First-principles data

Formula & Symmetry & Case & Functional & Remark & Result \\
\hline
orthorhombic YAl$_{2}$GaN$_{4}$ & Cmmm & biaxially strained by +1.5% in the (010) plane & DFT (PBE) & doubtful & hole conductivity effective mass (directional harmonic mean) 0.606 mₑ \\
rhombohedral HfZrN$_{2}$ & R3m & - & DFT (PBEsol) & - & atomic volume 15 Å^3/atom \\
In$_{2}$SeS & - & atomically thin sheet, +4% in-plane uniaxial strain perpendicular to the shortest lattice vector & DFT (PBEsol) & - & conduction band minimum below the vacuum level 4.6 eV \\
hexagonal NiC$_{6}$ & P6/mmm & - & DFT (PBEsol) & without LO-TO splitting & highest phonon wavenumber at q = 0 (without LO–TO splitting) 1489 cm-1 \\
trigonal Co$_{5}$Ag$_{6}$Ni & P3m1 & - & PET-OMat-S (machine-learned potential) & - & lowest optical phonon frequency at Γ (imaginary shown as negative) 20.15 cm-1 \\
rhombohedral AgBiF$_{4}$ & R$\bar{3}$m & - & PBE+D3 & - & lowest optical phonon frequency at Γ (imaginary shown as negative) 54.28 cm-1 \\
cubic SrPbCrNbO$_{6}$ & F$\bar{4}$3m & - & DFT (PBE) & - & maximum atom-resolved spin moment 2.284 μB \\
trigonal GaAl$_{2}$ & P$\bar{3}$m1 & - & DFT (PBEsol) & - & calculated band gap E$_{g}$ 0.0 eV \\